Relaxed structures from a DFT study of interstitial H near the interface of Si3N4 on the polar faces of Al0.25Ga0.75N

They can include metastable forms and reference structures, such as a clean host or a free molecule. Learned potentials proposed many of the starting structures, and made any amorphous part.

A periodic cell (Al40Ga110H43N292Si100, charge +1), relaxed in HSE06:
585
Lattice="11.0371 11.4701 0 -11.9201 11.4701 0 -0.3003 -0.2072 23.7841" pbc="T T T"
H -4.189 10.316 0.015
H 7.282 10.329 0.014
N 0.04 6.63 0.533
N -1.723 12.673 0.471
N 9.756 12.676 0.471
N -0.403 18.104 0.53
N -2.307 4.41 0.675
N -2.747 15.879 0.672
N 0.752 3.529 0.832
N 2.126 8.902 0.838
N -0.917 9.682 0.821
N -7.173 11.077 0.766
N 4.304 11.081 0.765
N -4.928 13.451 0.792
N 6.547 13.454 0.797
N -8.091 14.192 0.823
N 3.39 14.188 0.827
N 0.309 14.995 0.832
N -5.833 16.499 0.755
N 5.646 16.499 0.761
N 1.68 20.373 0.841
N -1.36 21.155 0.822
N 3.088 5.807 0.853
N -3.179 7.374 0.913
N -6.237 8.044 0.911
N 5.239 8.046 0.898
N -3.617 18.846 0.911
N -4.009 10.421 1.002
N 7.466 10.426 1.001
N -10.285 11.889 0.95
N 1.194 11.89 0.952
N 2.657 17.279 0.959
Ga -3.173 13.967 1.238
Ga 8.296 13.968 1.244
Ga -1.356 7.867 1.331
Al -2.23 10.974 1.314
Al 9.248 10.971 1.313
Ga -1.778 19.33 1.329
Al 0.398 1.67 1.353
Ga -0.543 4.87 1.394
Ga -3.652 5.575 1.439
Al 4.82 6.283 1.448
Ga 1.725 7.1 1.403
Al 0.831 10.201 1.42
Ga -5.381 11.744 1.419
Ga 6.094 11.751 1.422
Ga -8.556 12.352 1.43
Ga 2.92 12.372 1.431
Al -0.038 13.153 1.352
Ga -6.225 14.655 1.394
Ga 5.243 14.665 1.394
Ga -0.966 16.345 1.39
Ga -4.074 17.046 1.436
Ga 1.345 18.523 1.371
Al 0.395 21.66 1.419
Ga 2.552 4.023 1.478
Ga -4.497 8.634 1.542
Ga 6.996 8.639 1.538
Ga -7.58 9.328 1.493
Ga 3.904 9.348 1.492
Ga 2.136 15.568 1.454
Al 4.319 17.74 1.451
N -2.687 2.517 3.249
N -2.252 10.938 3.231
N 9.225 10.939 3.23
N -3.131 13.987 3.246
N 0.36 1.763 3.267
N -0.515 4.848 3.304
N 4.787 6.319 3.337
N 1.75 7.094 3.348
N -1.373 7.841 3.288
N 0.861 10.069 3.323
N -0.085 13.226 3.268
N -6.263 14.793 3.348
N -0.961 16.319 3.303
N -1.822 19.313 3.288
N 0.418 21.55 3.325
N 2.579 4.084 3.385
N -3.654 5.549 3.362
N -6.654 6.331 3.371
N -4.531 8.615 3.449
N 6.94 8.609 3.443
N -7.583 9.325 3.417
N 3.894 9.321 3.412
N -5.395 11.678 3.365
N 6.083 11.676 3.368
N -8.429 12.433 3.375
N 3.05 12.426 3.378
N 5.218 14.793 3.353
N 2.131 15.526 3.4
N -4.105 17.021 3.357
N 1.288 18.585 3.367
Ga -0.936 9.651 3.931
Ga -10.235 11.916 3.917
Ga 1.244 11.919 3.914
Ga -1.823 12.714 3.939
Ga 9.654 12.713 3.94
Ga -4.92 13.482 3.926
Ga 6.553 13.485 3.927
Ga -2.72 15.758 3.947
Al 2.597 17.301 3.917
Ga -1.375 21.118 3.929
Ga 0.794 3.523 3.967
Ga -2.283 4.287 3.952
Al 3.037 5.829 3.98
Ga -0.043 6.605 3.994
Ga -3.152 7.342 3.978
Al -6.265 8.08 4.013
Al 5.209 8.083 4.007
Al 2.141 8.859 3.997
Ga -4.027 10.436 3.968
Ga 7.45 10.436 3.968
Ga -7.135 11.144 4.033
Ga 4.343 11.15 4.035
Ga -8.011 14.223 3.989
Ga 3.459 14.228 3.986
Ga 0.359 14.992 3.962
Al -5.836 16.522 3.967
Al 5.644 16.527 3.973
Ga -0.477 18.079 3.99
Ga -3.59 18.814 3.975
Al 1.695 20.325 3.995
N -5.822 16.518 5.847
N 2.556 17.313 5.844
N -1.382 1.228 5.889
N 0.778 3.546 5.913
N -2.226 4.3 5.898
N 2.996 5.843 5.867
N -0.027 6.56 5.935
N -3.143 7.36 5.911
N -6.287 8.13 5.891
N 5.188 8.122 5.882
N 2.162 8.845 5.891
N -9.316 8.853 5.895
N -0.944 9.65 5.878
N -4.057 10.456 5.918
N 7.42 10.453 5.916
N -10.227 11.932 5.887
N 1.251 11.928 5.886
N -1.825 12.697 5.889
N -4.936 13.431 5.895
N 6.546 13.428 5.897
N -8.03 14.225 5.923
N 3.452 14.219 5.926
N 0.331 15.014 5.915
N -2.673 15.771 5.895
N 5.665 16.513 5.857
N -0.475 18.029 5.938
N -3.588 18.83 5.908
N -1.386 21.121 5.878
N -7.112 11.132 5.981
N 4.367 11.126 5.981
Ga -2.719 2.498 6.513
Ga 2.566 4.044 6.538
Al -0.497 4.801 6.524
Ga -3.607 5.558 6.498
Ga -6.707 6.32 6.514
Ga 4.778 6.322 6.53
Al 1.717 7.097 6.507
Ga -1.369 7.875 6.535
Ga -4.505 8.645 6.505
Ga 6.974 8.643 6.503
Al -7.585 9.364 6.522
Al 3.894 9.363 6.522
Ga -10.648 10.145 6.547
Ga 0.829 10.147 6.547
Ga -2.27 10.918 6.543
Ga 9.21 10.916 6.542
Al -5.374 11.684 6.531
Al 6.105 11.683 6.531
Ga -3.16 13.969 6.511
Ga -6.253 14.73 6.532
Ga 5.225 14.729 6.532
Ga 2.126 15.522 6.52
Al -0.939 16.272 6.521
Ga -4.049 17.028 6.495
Al 1.279 18.563 6.489
Ga -1.808 19.343 6.532
Ga 0.383 1.735 6.557
Ga -8.469 12.433 6.564
Ga 3.009 12.435 6.563
Ga -0.058 13.208 6.554
N -0.487 4.79 8.416
N -3.652 5.552 8.432
N 1.724 7.094 8.387
N -4.533 8.626 8.447
N 6.942 8.625 8.444
N -7.557 9.329 8.411
N 3.921 9.326 8.409
N -5.384 11.686 8.433
N 6.094 11.685 8.432
N -0.931 16.259 8.415
N -4.097 17.022 8.428
N 1.283 18.565 8.377
N 0.416 1.701 8.524
N -2.722 2.501 8.452
N 2.61 4.006 8.487
N -6.653 6.314 8.472
N 4.825 6.314 8.478
N -1.373 7.909 8.473
N -10.634 10.19 8.517
N 0.845 10.188 8.517
N -2.268 10.913 8.492
N 9.21 10.914 8.492
N -8.498 12.472 8.522
N 2.981 12.469 8.522
N -0.026 13.169 8.523
N -3.165 13.971 8.45
N -6.291 14.755 8.486
N 5.189 14.753 8.488
N 2.168 15.477 8.478
N -1.817 19.38 8.471
Ga -2.281 4.309 9.03
Ga -0.042 6.601 9.031
Ga -3.167 7.358 9.018
Al -6.257 8.088 9.028
Al 5.222 8.09 9.033
Ga -2.722 15.779 9.027
Ga -0.481 18.072 9.024
Ga -3.609 18.828 9.015
Ga -1.393 1.234 9.109
Ga 0.84 3.513 9.136
Al -5.374 5.032 9.051
Ga 3.02 5.814 9.098
Ga -9.326 8.856 9.108
Ga 2.154 8.858 9.114
Ga -4.053 10.408 9.085
Ga 7.425 10.408 9.085
Ga -7.169 11.132 9.064
Ga 4.31 11.132 9.063
Ga -1.833 12.705 9.107
Ga -4.94 13.468 9.091
Ga 6.538 13.468 9.091
Al -8.022 14.226 9.107
Al 3.455 14.227 9.101
Ga 0.401 14.985 9.128
Al -5.814 16.501 9.055
Ga 2.579 17.284 9.089
Ga -0.921 9.693 9.191
Al -10.204 11.922 9.166
Al 1.275 11.923 9.165
Ga -1.362 21.162 9.19
N -5.351 4.998 10.943
N -3.136 7.379 10.924
N -6.268 8.083 10.915
N 5.21 8.083 10.918
N -2.726 15.782 10.95
N -5.793 16.468 10.946
N -0.461 18.11 10.946
N -3.58 18.849 10.922
N -2.283 4.311 10.952
N 2.964 5.84 11.041
N -0.019 6.639 10.952
N -4.049 10.409 11.047
N 7.429 10.409 11.047
N -7.214 11.045 11.003
N 4.265 11.044 11.002
N -1.853 12.764 11.049
N -8.018 14.233 11.004
N 3.46 14.233 10.999
N 2.522 17.31 11.035
N -1.411 1.293 11.051
N 0.819 3.495 11.129
N -9.302 8.805 11.074
N 2.177 8.805 11.078
N -10.235 11.92 11.087
N 1.244 11.919 11.086
N -4.883 13.449 11.06
N 6.596 13.449 11.06
N 0.377 14.965 11.124
N -0.923 9.752 11.209
N -1.365 21.222 11.207
Ga -0.512 4.863 11.53
Ga -0.953 16.334 11.524
Al 0.352 1.706 11.648
Al -2.693 2.577 11.578
Ga -3.619 5.617 11.583
Ga -6.697 6.269 11.556
Ga 4.782 6.269 11.561
Ga -1.383 7.898 11.605
Ga -4.497 8.593 11.565
Ga 6.982 8.593 11.566
Al -7.553 9.262 11.6
Al 3.926 9.264 11.604
Ga -5.456 11.636 11.592
Ga 6.023 11.636 11.592
Al -0.089 13.177 11.644
Al -3.135 14.048 11.576
Ga -6.251 14.696 11.631
Ga 5.226 14.697 11.627
Ga -4.059 17.088 11.582
Ga -1.824 19.367 11.602
Al 1.667 7.07 11.679
Ga -8.446 12.433 11.705
Ga 3.032 12.435 11.702
Al 1.226 18.54 11.674
Ga 2.604 4.055 11.785
Ga -2.349 11.027 11.754
Ga 9.13 11.025 11.754
Ga 2.162 15.526 11.78
Ga -10.538 10.115 11.864
Ga 0.941 10.117 11.866
H 0.237 1.508 13.226
H -0.205 12.975 13.222
H -8.217 12.588 13.287
H 3.263 12.588 13.285
N -2.536 2.944 13.384
N -5.823 11.494 13.426
N 5.654 11.493 13.425
N -2.978 14.414 13.382
N -0.682 5.196 13.456
N -3.402 5.765 13.496
N -6.469 6.101 13.453
N 5.008 6.1 13.458
N -1.492 7.81 13.497
N -4.502 8.274 13.452
N 6.974 8.273 13.452
N -1.124 16.667 13.451
N -3.844 17.235 13.495
N 0.945 18.626 13.546
N -1.935 19.28 13.494
N 1.388 7.154 13.55
N -7.425 8.685 13.553
N 4.053 8.685 13.556
N 2.949 4.276 13.662
N -6.349 14.607 13.735
N 5.129 14.607 13.731
N 2.507 15.748 13.657
N -9.908 9.833 13.813
N 1.57 9.831 13.814
N -2.899 11.474 13.805
N 8.579 11.474 13.807
H -0.018 4.532 13.88
Si -2.326 4.563 13.931
H -7.218 9.618 13.943
H 4.26 9.618 13.946
H -5.378 14.862 13.947
H 6.1 14.861 13.944
Si -2.768 16.034 13.928
H -0.46 16.003 13.874
Si -3.087 7.406 14.007
Si -5.994 7.611 14.04
Si 5.484 7.611 14.043
Si -3.53 18.877 14.006
Si -0.218 6.838 14.116
Si -0.661 18.308 14.112
Si -7.371 16.12 14.218
Si 4.107 16.121 14.214
H 0.45 2.651 14.311
Si 2.378 8.346 14.314
H 0.01 14.119 14.305
Si 1.937 19.817 14.312
H -2.159 10.982 14.356
H 9.317 10.981 14.359
Si -4.521 11.193 14.488
Si 6.955 11.194 14.488
Si -6.306 12.823 14.456
Si 5.17 12.823 14.455
Si -3.076 13.196 14.566
Si 8.401 13.196 14.568
N 0.555 3.39 15.015
N 0.114 14.86 15.007
Si 2.174 3.905 15.128
Si -10.579 10.607 15.109
Si 0.897 10.605 15.11
Si 1.732 15.377 15.123
N -4.655 12.859 15.152
N 6.822 12.859 15.151
N -10.39 12.278 15.382
N 1.086 12.277 15.38
N -0.806 10.653 15.532
N -1.244 22.126 15.53
N -2.273 4.318 15.599
N -2.715 15.787 15.595
N -3.018 7.852 15.715
N -8.55 14.217 15.714
N 2.927 14.217 15.707
N -3.461 19.324 15.713
N -1.378 1.84 15.769
N -5.793 7.656 15.752
N 5.684 7.656 15.754
N -4.891 10.181 15.788
N 6.586 10.182 15.788
N -7.257 11.949 15.772
N 4.219 11.948 15.77
N -1.819 13.31 15.767
N -0.388 6.789 15.869
N 4.257 16.309 15.946
N -0.832 18.259 15.865
Si -0.862 3.461 16.03
N 2.804 8.049 16.007
N -8.673 8.051 16.005
Si -1.302 14.931 16.023
N -7.22 16.308 15.951
Si -0.094 0.812 16.134
Si -0.537 12.281 16.135
Si -8.893 12.654 16.145
Si 2.583 12.656 16.142
H -2.439 5.11 16.204
H -2.878 16.578 16.201
N 1.944 5.254 16.257
Si -4.447 8.59 16.288
Si 7.031 8.592 16.288
N 1.501 16.726 16.252
Si -1.675 7.583 16.748
Si -7.108 7.934 16.744
Si 4.369 7.936 16.745
N -10.195 10.027 16.748
N 1.282 10.025 16.749
Si -2.117 19.054 16.745
Si -6.209 10.869 16.775
Si 5.267 10.872 16.775
Si -7.387 14.818 16.846
Si 4.09 14.819 16.841
H -5.508 13.53 16.926
H 5.971 13.531 16.925
Si 0.489 5.752 17.006
Si 0.046 17.223 17.003
Si 3.438 5.398 17.056
Si -0.368 10.201 17.15
Si 2.995 16.87 17.053
Si -0.809 21.672 17.148
Si -8.971 9.165 17.443
Si 2.508 9.167 17.443
N -7.237 9.581 17.377
N 4.24 9.581 17.378
N -0.413 4.218 17.474
N -0.855 15.687 17.466
N -6.23 13.835 17.584
N 5.246 13.836 17.58
H -4.667 6.053 17.698
H -5.114 17.526 17.698
N -1.177 8.914 17.792
N -9.326 12.831 17.792
N 2.148 12.833 17.788
N -1.623 20.388 17.786
N -0.145 0.317 17.86
N -2.075 6.434 17.946
N -0.587 11.786 17.86
N -2.52 17.905 17.942
N 4.048 6.708 17.952
N -4.398 8.772 18.004
N 7.079 8.773 18.005
N -5.072 11.595 18.032
N 6.399 11.596 18.032
N 3.608 18.179 17.95
N 3.497 4.013 18.068
N 3.054 15.483 18.061
H -9.888 12.096 18.192
H 1.585 12.099 18.188
N 0.607 6.744 18.446
N 0.16 18.219 18.438
H -3.158 13.612 18.486
H 8.303 13.62 18.531
Si -3.99 17.468 18.648
Si -3.547 5.997 18.652
Si -4.108 10.363 18.728
Si 7.365 10.366 18.728
Si -9.249 14.206 18.797
Si 2.231 14.208 18.793
Si -1.414 3.894 18.911
Si -1.858 15.364 18.904
N -1.828 2.214 18.984
Si -6.007 12.752 19.007
Si 5.462 12.757 19.007
N -2.272 13.682 18.978
N -3.119 4.437 19.206
Si -0.91 6.518 19.228
N -9.37 8.849 19.182
N 2.109 8.851 19.185
N -3.567 15.904 19.198
Si -1.353 17.987 19.226
Si -1.116 0.686 19.272
Si -1.556 12.158 19.274
N -2.501 10.673 19.356
N 8.974 10.676 19.353
Si -1.367 9.301 19.489
Si -1.814 20.771 19.484
Si -4.979 8.129 19.564
Si 6.501 8.13 19.566
Si 4.275 6.289 19.667
Si 3.829 17.755 19.668
N 1.295 3.037 19.825
Si 1.605 7.273 19.785
N -6.937 11.416 19.809
N 4.538 11.411 19.813
N 0.86 14.506 19.825
Si 1.16 18.739 19.783
N -0.545 4.985 19.946
N -0.99 16.452 19.932
N -8.125 13.777 19.998
N 3.373 13.772 19.977
N -6.499 16.386 20.036
N 4.983 16.383 20.029
N 2.567 5.871 20.141
N -3.98 6.868 20.101
N -6.585 7.931 20.118
N 4.894 7.931 20.121
N 2.12 17.336 20.125
N -4.425 18.335 20.1
N -1.575 7.777 20.176
N -4.839 9.758 20.168
N 6.638 9.758 20.169
N -5.534 13.962 20.228
N 5.955 13.961 20.225
N -2.025 19.249 20.169
Si -4.375 4.06 20.293
Si -4.818 15.529 20.287
N -0.024 9.892 20.445
Si -9.762 10.065 20.419
Si 1.72 10.07 20.422
N -9.782 11.792 20.36
N 1.698 11.795 20.358
N -0.469 21.363 20.435
Si 1.13 4.665 20.463
Si 0.684 16.134 20.465
Si -6.693 9.745 20.647
Si 4.784 9.747 20.649
Si -7.034 14.847 20.608
Si 4.452 14.845 20.609
Si -8.149 12.206 20.651
Si 3.33 12.212 20.65
Si 1.127 1.602 20.9
Si 0.687 13.076 20.902
N -0.49 0.939 20.999
H -0.382 10.705 20.958
N -0.931 12.41 20.996
H -0.827 22.172 20.955
Si -2.789 7.382 21.316
Si -3.229 18.847 21.316
H -0.294 19.695 21.346
N 0.702 7.37 21.412
H 0.161 8.234 21.361
N 0.253 18.837 21.398
N -8.336 9.896 21.513
N 3.14 9.889 21.52
Si -4.215 10.094 21.764
Si 7.263 10.092 21.765
N -4.132 4.326 22.034
N -3.545 11.748 22.018
N 7.934 11.747 22.021
N -4.572 15.794 22.03
N 0.799 4.841 22.198
N -1.935 6.032 22.216
N -3.277 8.746 22.178
N 8.197 8.741 22.177
N 0.331 16.302 22.18
N -2.378 17.501 22.211
N 5.532 10.15 22.255
N -5.945 10.151 22.252
H -4.351 12.295 22.337
H 7.128 12.296 22.336
N -7.847 12.412 22.331
N 3.626 12.415 22.329
N -7.429 15.132 22.271
N 4.065 15.118 22.266
Si -1.666 1.253 22.371
N 1.665 2.301 22.393
N -1.364 3.041 22.383
H -6.013 6.144 22.392
H 5.454 6.139 22.398
Si -2.108 12.727 22.37
N 1.225 13.77 22.393
N -1.813 14.506 22.38
Si -0.179 6.244 22.481
Si -0.61 17.712 22.488
Si -2.526 4.408 22.687
Si -2.958 15.877 22.683
Si -7.425 10.826 22.799
Si 4.052 10.834 22.797
Si -6.144 16.216 22.778
Si 5.318 16.224 22.789
Si 0.362 3.349 22.886
Si -8.501 13.875 22.882
Si 2.978 13.887 22.89
Si -0.073 14.822 22.892
H 2.735 5.556 23.617
H 1.884 8.69 23.601
H -1.27 9.459 23.583
H 1.448 20.153 23.606
H -1.707 20.929 23.584
H -3.535 7.334 23.689
H -6.508 7.886 23.676
H 4.987 7.914 23.664
H -3.965 18.806 23.686
